With r2SCAN+rVV10, we obtain for a surface W atom (bonded to 10 W, and to C and Al of the adsorbate; 0.1 Å above the adsorbate-free surface's top heavy atom) beside intact adsorbed AlMe2(OiPr) on bare W(110) surface (adsorbate coverage of 0.88 per nm²) (remark: at best metastable, as a reacted form is lower) a W-W bond length (min) of 2.73 Å, a d_max(W–W) of 3.22 Å, a surface–adsorbate W–C bond length of 2.50 Å and a surface–adsorbate W–Al bond length of 2.79 Å.